First-principles data

crystal & space group & case & functional & remark & result \\
\hline
non-crystalline In-Zn oxide of metal composition In:Zn = 5:1 & - & O atom (neighbours Zn at 1.86 Å (which has 4 O), Zn at 2.01 Å (5 O), In at 2.12 Å (5 O), In at 2.27 Å (5 O); 2.72 Å from the defect) at an O vacancy (charge 0; the missing O was bonded to 2 In and 2 Zn; nearest metals In at 1.6 Å, Zn at 1.9 Å, In at 2.2 Å, Zn at 2.7 Å and In at 3.8 Å) & HSE06 ΔSCF on r2SCAN geometries & not checked against measurements; a learned potential made the glass; it may ionize in a larger cell & O 1s chemical shift in binding energy, referenced to the average of all O sites in the defect-free film 0.36 eV \\
lone W adatom on the Ti-alloyed Mo(110) surface, with Ti in 25% of top-layer sites & - & - & transition-state theory on RPBE with r2SCAN+rVV10's prefactor & not checked against measurements; the added element's arrangement is assumed & single-path hopping rate in the most favourable direction at 25 °C 1.6e-10 s⁻¹; single-path hopping rate in the most favourable direction at 100 °C 4.3e-06 s⁻¹; single-path hopping rate in the most favourable direction at 250 °C 0.50 s⁻¹; single-path hopping rate in the most favourable direction at 400 °C 320 s⁻¹ \\
hydroxylated monoclinic HfO2(001), with 7.6 bridging OH per nm² & - & band of the bend of OH bonded to two Hf (the 3rd highest in wavenumber of 4 such; 2 modes per cell) at the reacting site before the step O-H* + (O)2HfCl2* → (O)3HfCl* + HCl (earlier: HfCl4 binds at O-H and loses Cl as HCl, then the grafted group loses Cl as HCl to another O-H; one surface proton had also moved), 1.1 nm² cell & r2SCAN+rVV10 & such values missed their lab check in r2SCAN+rVV10 & ν̃_harm of the band's lowest-wavenumber component 710 cm-1; ω_harm (highest mode of the band) 733 cm-1 \\
encounter complex in the gas-phase protolytic reaction of Sn(OH)Cl3 with H2O yielding Sn(OH)2Cl2 and HCl & - & calculated as a singlet & PBE0-D3(BJ)//ωB97X-D3(BJ) & not checked against measurements & enthalpy relative to the separated reactants at 298 K -40.4 kJ mol⁻¹ \\
OH on S's site in free-standing monolayer SnS (puckered) & - & - & HSE06 & such values missed their lab check & (+/−) level relative to the valence band maximum 1.57 eV; (+/−) level's depth below the conduction band minimum 0.66 eV; ε(+1/-1) − E_vac -3.64 eV \\
excess Mo atom in non-crystalline ZrSiO4 & - & charge state +5, E_F at midgap, averaged over the lowest-energy site of each cell & HSE06 on r2SCAN geometries & not checked against measurements; a learned potential made the glass & dissolution energy with respect to a free Mo atom -3.94 eV \\
N-on-O substitution near the SiO2/polar Al0.25Ga0.75N interfaces & - & 2.5 Å inside the a-SiO2 layer, measured from interface 2 with the N-face (000-1) of Al0.25Ga0.75N, site bonded to 2 Si atoms & HSE06 & one site in one model; this method missed its lab check; includes rebonding & vertical charge transition level above the Al0.25Ga0.75N VBM (charge 0 → +1) 0.01 eV; energy gained by relaxing the defect in charge state +1 from the geometry of charge state 0 1.37 eV; ΔQ (+1/0) 9.7 amu^½ Å \\
bare RuAl(110) & - & ordered monolayer of the carboxylic acid C8H8O2 (R-COOH → RCOO* + ½ H2, R = benzyl) & optB88-vdW on rev-vdW-DF2 geometries & not checked against measurements; r2SCAN+rVV10's magnetism here may be an artefact; a small difference, which magnifies errors; at one density or more, a ring has leant over, and binds through its carbons & reaction energy ΔE_r per molecule inserted into the monolayer (from 3.19 to 3.99 molecules/nm², negative if downhill) -2.2 eV \\
a shorted capacitor of polar (Pca21) HfO2 (001) between Al(111) electrodes & - & 8 cation planes thick, fcc Al strained to fit the film, abrupt single-domain model, polarization counted from cubic fluorite & PBEsol on r2SCAN+rVV10 geometries & not checked against measurements; the electrode is strained by up to 7.3% & out-of-plane electric field E_film (negative if opposed to the polarization P) 1.1 MV/cm \\
metathesis reaction TaH2Br3 + SiH4 → TaH3Br2 + SiH3Br in the gas phase & - & - & r2SCAN-D4//ωB97X-D3(BJ) & not checked against measurements & 298 K reaction enthalpy 80.3 kJ mol⁻¹ \\
wurtzite GaN & P63mc & Ca on Ga's site next to interstitial Be, charge +1, C1 but nearly Cs symmetry & HSE06 at r2SCAN's lattice & further local modes may be missing & minimum Be-N bond distance at the defect site 1.589 angstrom \\
RuCl2(CO)3* → RuCl2(CO)2* + CO* on NH/Ru(0001) (NH precoverage = 7.9 nm⁻²) & - & slab area 1.02 × 10⁻¹⁴ cm² per cell & harmonic transition-state theory on RPBE//rev-vdW-DF2 & the layer rearranges into a higher form than its reference, and a lower one may exist; the barrier may be too high, as the path starts above the reactants' lowest state; may be too fast, as any rise to the separated fragments isn't counted & log10 k_fwd (s⁻¹) at 200 °C 7.8; log10 k_fwd (s⁻¹) at 300 °C 8.7; log10 k_fwd (s⁻¹) at 400 °C 9.3 \\
rutile (titanium dioxide) & - & pair made of substitutional Al on the Ti site and a H interstitial defect, charge -1, spin 1/2, about C1 symmetry, nucleus: O with 3 Ti at 1.87 to 2.03 Å, 2.03 Å from the atom with the most spin, the higher in isotropic coupling's size of 2 such & DD-PBE0 on HSE06 geometries & - & isotropic ¹⁷O hyperfine constant A_iso 5.16 MHz; anisotropic part b of the ¹⁷O hyperfine interaction (A∥ = a_iso + 2b) -2.39 MHz; C_Q(¹⁷O) 1.25 MHz; spin density integrated over the atom's Voronoi cell 0.013 electrons \\
amorphous In-Ga-Zn-O (In:Ga:Zn = 2:3:1) & - & O atom (bonded to 1 In and 2 Ga; 3.63 Å from the defect) at an O vacancy holding two H (charge +2; as one H on metal and a hydroxyl; the missing O was bonded to 1 In and 2 Ga; nearest metals Ga at 1.8 Å, In at 2.2 Å, Ga at 2.5 Å, Ga at 3.4 Å and Ga at 3.8 Å) & r2SCAN & such values missed their lab check; a learned potential made the glass & ¹⁷O quadrupole coupling constant (C_Q) 4.40 MHz; quadrupole asymmetry parameter η 0.14 \\
hydroxylated (111) surface of bixbyite-type Y2O3 with a bridging OH coverage of 3.1 nm⁻² & - & C atom (in C2H6Al; bonded to 3 H and Al; C-Al 1.97 Å) of the adsorbed product of the step O-H* + AlMe3 → O-AlMe2* + CH4, areal coverage of 0.52 per square nanometer & PBEsol ΔSCF on r2SCAN+rVV10 geometries & not checked against measurements; the product may have lower forms & C 1s binding energy shift relative to C bonded to 3 H and Al in gas-phase trimethylaluminum -2.47 eV \\
AlN (aluminum nitride) & - & substitutional Os on the Al site, net spin moment: 3 μB for charge -2, 2 μB for charge -3 & HSE06 & - & (2−/3−) level relative to the valence band maximum 5.26 eV; (2−/3−) level's depth below the conduction band minimum 0.34 eV \\